crystal & system & theory & remark & Ga 2p3/2 binding energy (referenced to the vacuum level of the adsorbate-free surface, calibrated to one measured line) [eV] \\
\hline
bare β-Ga$_{2}$O$_{3}$ (010) surface & surface Ga atom (bonded to 3 O, and to S of the adsorbate; 0.1 Å below the adsorbate-free surface's top heavy atom) beside intact adsorbed EtSH, θ = 0.73 nm⁻² & PBEsol ΔSCF on r2SCAN+rVV10 geometries & its lab check passed, but had no case like this; the surface is metastable, as it has a lower form; its calibration, in a metal, may not carry over; at best metastable, as a reacted form is lower & 1122.78 \\